DFT results

HfRhGe [Pnma, orthorhombic] | r²SCAN | density: 11.99 g/cm³ | energy above competing phases: -83 meV/atom | cohesive energy: 6.16 eV/atom | states at Fermi level: 0.64 per eV per atom